DFT results

alpha-quartz silica, Mg_Si–V_O pair, total spin moment of 0 μB in the 0 charge state and 1 μB in the -1 charge state, with a metastable structure in the -1 charge state | DD-r2SCAN (remark: from an extrapolated curve; such values missed their lab check) | relaxation energy (charge -1, from the geometry of charge 0) 4.35 eV
4H-silicon carbide, C_Si–V_Si pair, hk configuration on the Si sublattice, M = 2 μB (q = 0) and 3 μB (q = -1), metastable geometry in the 0 charge state | DD-r2SCAN (remark: may be a broken-symmetry spin state; the spin is unsure; such values missed their lab check) | relaxation energy (charge 0, from the geometry of charge -1) 0.24 eV | Huang Rhys factor (charge 0, from the geometry of charge -1) 3.5 | effective phonon energy (charge 0, along the 0/-1 configuration coordinate) 56 meV | relaxation energy (charge -1, from the geometry of charge 0) 0.24 eV | Huang Rhys factor (charge -1, from the geometry of charge 0) 3.5 | effective phonon energy (charge -1, along the 0/-1 configuration coordinate) 56 meV
HfZrO4 (HZO) (Pc), Ge_Hf center, total spin moment of 0 μB in the 0 charge state and 1 μB in the -1 charge state | HISS (remark: one charge is never the lowest (negative U); from an extrapolated curve; such values missed their lab check) | relaxation energy (charge -1, from the geometry of charge 0) 2.18 eV
GaP (gallium phosphide), V_P center, total spin moment of 0 μB in the +1 charge state and 1 μB in the 0 charge state | r²SCAN (remark: one charge is never the lowest (negative U); such values missed their lab check) | relaxation energy (charge +1, from the geometry of charge 0) 0.43 eV | relaxation energy (charge 0, from the geometry of charge +1) 0.39 eV
rutile SnO2 (P42/mnm), Sc on Sn's site, net spin 1 μB at charge 0 and 0 μB at charge -1 | DD-r2SCAN (remark: from an extrapolated curve; such values missed their lab check) | relaxation energy (charge 0, from the geometry of charge -1) 1.21 eV | Huang Rhys factor (charge 0, from the geometry of charge -1) 36
bixbyite indium oxide, F_O–V_In pair, In site type: 6 × O at mean 2.19 Å, spin polarization 1 μB at q = +1 and 0 μB at q = 0 | DD-r2SCAN (remark: one charge is never the lowest (negative U); such values missed their lab check) | relaxation energy (charge +1, from the geometry of charge 0) 1.50 eV | Huang Rhys factor (charge +1, from the geometry of charge 0) 43 | effective phonon energy (charge +1, along the +1/0 configuration coordinate) 32 meV | relaxation energy (charge 0, from the geometry of charge +1) 1.54 eV | Huang Rhys factor (charge 0, from the geometry of charge +1) 46 | effective phonon energy (charge 0, along the +1/0 configuration coordinate) 31 meV
alpha-alumina, Hf_Al–H_i pair, total spin moment of 0 μB in the 0 charge state and 1 μB in the -1 charge state | DD-r2SCAN (remark: such values missed their lab check) | relaxation energy (charge 0, from the geometry of charge -1) 1.18 eV | Huang Rhys factor (charge 0, from the geometry of charge -1) 14 | effective phonon energy (charge 0, along the 0/-1 configuration coordinate) 74 meV | relaxation energy (charge -1, from the geometry of charge 0) 1.16 eV | Huang Rhys factor (charge -1, from the geometry of charge 0) 14 | effective phonon energy (charge -1, along the 0/-1 configuration coordinate) 73 meV
monoclinic zirconia, O_i center, total spin moment of 0 μB in the 0 charge state and 1 μB in the -1 charge state | r²SCAN (remark: a lower electronic state was found; one charge is never the lowest (negative U); such values missed their lab check) | relaxation energy (charge 0, from the geometry of charge -1) 2.26 eV
sinoite (disilicon dinitride oxide), N_O center, total spin moment of 2 μB in the +1 charge state and 1 μB in the 0 charge state, with a metastable structure in the 0 charge state | HSE (remark: from an extrapolated curve; such values missed their lab check) | relaxation energy (charge +1, from the geometry of charge 0) 0.86 eV | Huang Rhys factor (charge +1, from the geometry of charge 0) 16
cubic Y2O3 (Ia-3), Zr on Y's site, on the Y site with 6 O neighbours at a mean 2.28 Å, net spin 1 μB at charge 0 and 0 μB at charge -1, in a metastable form at charge -1 | r²SCAN (remark: from an extrapolated curve; such values missed their lab check) | relaxation energy (charge -1, from the geometry of charge 0) 0.77 eV | Huang Rhys factor (charge -1, from the geometry of charge 0) 21
wurtzite AlN (P63mc), Ta on Al's site, net spin 2 μB at charge 0 and 3 μB at charge -1 | HISS (remark: such values missed their lab check) | relaxation energy (charge 0, from the geometry of charge -1) 1.24 eV | Huang Rhys factor (charge 0, from the geometry of charge -1) 46 | effective phonon energy (charge 0, along the 0/-1 configuration coordinate) 23 meV | relaxation energy (charge -1, from the geometry of charge 0) 0.91 eV | Huang Rhys factor (charge -1, from the geometry of charge 0) 36 | effective phonon energy (charge -1, along the 0/-1 configuration coordinate) 21 meV
rutile (titanium dioxide), Hg_Ti center, total spin moment of 0 μB in the +2 charge state and 1 μB in the +1 charge state | r²SCAN (remark: one charge is never the lowest (negative U); depends on the cell's size; such values missed their lab check) | relaxation energy (charge +2, from the geometry of charge +1) 0.69 eV | Huang Rhys factor (charge +2, from the geometry of charge +1) 12 | effective phonon energy (charge +2, along the +2/+1 configuration coordinate) 45 meV | relaxation energy (charge +1, from the geometry of charge +2) 0.86 eV | Huang Rhys factor (charge +1, from the geometry of charge +2) 16 | effective phonon energy (charge +1, along the +2/+1 configuration coordinate) 47 meV
wurtzite ZnO (P63mc), Cr on Zn's site, net spin 2 μB at charge +2 and 3 μB at charge +1 | r²SCAN (remark: from an extrapolated curve; such values missed their lab check) | relaxation energy (charge +1, from the geometry of charge +2) 0.90 eV | Huang Rhys factor (charge +1, from the geometry of charge +2) 22
beta-Si3N4 (P63/m), Ti on Si's site next to interstitial H, net spin 1 μB at charge 0 and 0 μB at charge -1, in a metastable form at charge -1 | HSE (remark: a lower electronic state was found; such values missed their lab check) | relaxation energy (charge 0, from the geometry of charge -1) 1.15 eV | Huang Rhys factor (charge 0, from the geometry of charge -1) 22 | effective phonon energy (charge 0, along the 0/-1 configuration coordinate) 46 meV | relaxation energy (charge -1, from the geometry of charge 0) 0.84 eV | Huang Rhys factor (charge -1, from the geometry of charge 0) 17 | effective phonon energy (charge -1, along the 0/-1 configuration coordinate) 41 meV
HfSiO4 (I41/amd), B on Si's site, net spin 1 μB at charge 0 and 0 μB at charge -1 | HSE (remark: such values missed their lab check) | relaxation energy (charge 0, from the geometry of charge -1) 0.97 eV | Huang Rhys factor (charge 0, from the geometry of charge -1) 27 | effective phonon energy (charge 0, along the 0/-1 configuration coordinate) 28 meV | relaxation energy (charge -1, from the geometry of charge 0) 1.49 eV | Huang Rhys factor (charge -1, from the geometry of charge 0) 39 | effective phonon energy (charge -1, along the 0/-1 configuration coordinate) 33 meV
InGaZnO4 (IGZO) (P2/m), F_O–F_i pair, ordered cations, at the O site with nearest neighbours 2 Ga + 2 Zn (d_avg = 1.99 Å), spin moment 1 μB in the +1 charge state and 0 μB in the 0 charge state | HSE (remark: from an extrapolated curve; such values missed their lab check) | relaxation energy (charge +1, from the geometry of charge 0) 1.00 eV | Huang Rhys factor (charge +1, from the geometry of charge 0) 37
tetragonal strontium titanate, Ni_Ti center, total spin moment of 0 μB in the 0 charge state and 1 μB in the -1 charge state | r²SCAN (remark: one charge is never the lowest (negative U); depends on the cell's size; may include a distortion of the host itself; such values missed their lab check) | relaxation energy (charge 0, from the geometry of charge -1) 0.91 eV | Huang Rhys factor (charge 0, from the geometry of charge -1) 19 | effective phonon energy (charge 0, along the 0/-1 configuration coordinate) 39 meV | relaxation energy (charge -1, from the geometry of charge 0) 1.03 eV | Huang Rhys factor (charge -1, from the geometry of charge 0) 20 | effective phonon energy (charge -1, along the 0/-1 configuration coordinate) 44 meV
ZrSiO4 (zirconium silicate) (I41/amd), La_Zr center, total spin moment of 1 μB in the 0 charge state and 0 μB in the -1 charge state | r²SCAN (remark: depends on the cell's size; less sure for a partly filled level; from an extrapolated curve; such values missed their lab check) | relaxation energy (charge 0, from the geometry of charge -1) 0.33 eV | Huang Rhys factor (charge 0, from the geometry of charge -1) 3.9
Si (silicon), Pt_Si–F_i pair, total spin moment of 0 μB in the +1 charge state and 1 μB in the 0 charge state, with a metastable structure in the +1 charge state | DD-r2SCAN (remark: such values missed their lab check) | relaxation energy (charge +1, from the geometry of charge 0) 0.11 eV | Huang Rhys factor (charge +1, from the geometry of charge 0) 5.7 | effective phonon energy (charge +1, along the +1/0 configuration coordinate) 20 meV | relaxation energy (charge 0, from the geometry of charge +1) 0.11 eV | Huang Rhys factor (charge 0, from the geometry of charge +1) 5.7 | effective phonon energy (charge 0, along the +1/0 configuration coordinate) 19 meV
GaN (gallium nitride), V_Ga–F_i pair, total spin moment of 2 μB in the 0 charge state and 1 μB in the -1 charge state | HISS (remark: the same atoms are lower as another defect; the spin is unsure; such values missed their lab check) | relaxation energy (charge 0, from the geometry of charge -1) 0.73 eV | Huang Rhys factor (charge 0, from the geometry of charge -1) 18 | effective phonon energy (charge 0, along the 0/-1 configuration coordinate) 35 meV | relaxation energy (charge -1, from the geometry of charge 0) 0.75 eV | Huang Rhys factor (charge -1, from the geometry of charge 0) 18 | effective phonon energy (charge -1, along the 0/-1 configuration coordinate) 38 meV
monoclinic hafnium oxide, Nb_Hf–Si_Hf pair, total spin moment of 2 μB in the -1 charge state and 1 μB in the -2 charge state, with a metastable structure in the -2 charge state | r²SCAN (remark: from an extrapolated curve; such values missed their lab check) | relaxation energy (charge -2, from the geometry of charge -1) 0.62 eV | Huang Rhys factor (charge -2, from the geometry of charge -1) 17
beta-gallium oxide, C_O–V_O pair, O sites with 3 Ga ligands, mean bond length 1.91 Å, and 4 Ga ligands, mean bond length 2.01 Å, net spin moment 1 μB when the charge is -1 and 0 μB when it is -2, metastable geometry at charge -2 | HISS (remark: one charge is never the lowest (negative U); such values missed their lab check) | relaxation energy (charge -1, from the geometry of charge -2) 1.25 eV | Huang Rhys factor (charge -1, from the geometry of charge -2) 37 | effective phonon energy (charge -1, along the -1/-2 configuration coordinate) 28 meV | relaxation energy (charge -2, from the geometry of charge -1) 1.18 eV | Huang Rhys factor (charge -2, from the geometry of charge -1) 35 | effective phonon energy (charge -2, along the -1/-2 configuration coordinate) 28 meV
CaF2 (calcium fluoride) (Fm-3m), V_F center, total spin moment of 0 μB in the +1 charge state and 1 μB in the 0 charge state | HSE (remark: from an extrapolated curve; such values missed their lab check) | relaxation energy (charge 0, from the geometry of charge +1) 1.95 eV | Huang Rhys factor (charge 0, from the geometry of charge +1) 52
α-quartz GeO2 (P3121), Al on Ge's site, net spin 2 μB at charge +1 and 1 μB at charge 0, in a metastable form at charge 0 | HSE (remark: such values missed their lab check) | relaxation energy (charge +1, from the geometry of charge 0) 0.82 eV | Huang Rhys factor (charge +1, from the geometry of charge 0) 22 | effective phonon energy (charge +1, along the +1/0 configuration coordinate) 28 meV | relaxation energy (charge 0, from the geometry of charge +1) 1.28 eV | Huang Rhys factor (charge 0, from the geometry of charge +1) 29 | effective phonon energy (charge 0, along the +1/0 configuration coordinate) 38 meV
h-boron nitride, O_N center, total spin moment of 0 μB in the +1 charge state and 1 μB in the 0 charge state | r²SCAN (remark: such values missed their lab check) | relaxation energy (charge +1, from the geometry of charge 0) 1.52 eV | Huang Rhys factor (charge +1, from the geometry of charge 0) 28 | effective phonon energy (charge +1, along the +1/0 configuration coordinate) 51 meV | effective phonon energy (charge 0, along the +1/0 configuration coordinate) 47 meV | emission width at 0 K (hole capture at charge 0) 0.75 eV
MgO (Fm-3m), Pd on Mg's site, net spin 1 μB at charge -1 and 0 μB at charge -2 | HSE (remark: such values missed their lab check) | relaxation energy (charge -1, from the geometry of charge -2) 1.46 eV | Huang Rhys factor (charge -1, from the geometry of charge -2) 37 | effective phonon energy (charge -1, along the -1/-2 configuration coordinate) 33 meV | relaxation energy (charge -2, from the geometry of charge -1) 1.36 eV | Huang Rhys factor (charge -2, from the geometry of charge -1) 35 | effective phonon energy (charge -2, along the -1/-2 configuration coordinate) 31 meV
hexagonal lanthanum oxide, N_O center, total spin moment of 0 μB in the +5 charge state and 1 μB in the +4 charge state | DD-r2SCAN (remark: an unsure charge correction; such values missed their lab check) | relaxation energy (charge +5, from the geometry of charge +4) 1.46 eV | Huang Rhys factor (charge +5, from the geometry of charge +4) 45 | effective phonon energy (charge +5, along the +5/+4 configuration coordinate) 29 meV | relaxation energy (charge +4, from the geometry of charge +5) 1.55 eV | Huang Rhys factor (charge +4, from the geometry of charge +5) 49 | effective phonon energy (charge +4, along the +5/+4 configuration coordinate) 28 meV
diamond-cubic Ge (Fd-3m), Bi on Ge's site next to P on Ge's site, net spin 0 μB at charge +2 and 1 μB at charge +1 | DD-r2SCAN (remark: one charge is never the lowest (negative U); the pair isn't bound at some charges; such values missed their lab check) | relaxation energy (charge +2, from the geometry of charge +1) 0.21 eV | Huang Rhys factor (charge +2, from the geometry of charge +1) 14 | effective phonon energy (charge +2, along the +2/+1 configuration coordinate) 15 meV | effective phonon energy (charge +1, along the +2/+1 configuration coordinate) 11 meV
GaAs (gallium arsenide), O_As center, total spin moment of 0 μB in the +1 charge state and 1 μB in the 0 charge state | HSE (remark: one charge is never the lowest (negative U); such values missed their lab check) | relaxation energy (charge +1, from the geometry of charge 0) 0.45 eV | Huang Rhys factor (charge +1, from the geometry of charge 0) 33 | effective phonon energy (charge +1, along the +1/0 configuration coordinate) 13 meV | relaxation energy (charge 0, from the geometry of charge +1) 0.30 eV | Huang Rhys factor (charge 0, from the geometry of charge +1) 22 | effective phonon energy (charge 0, along the +1/0 configuration coordinate) 13 meV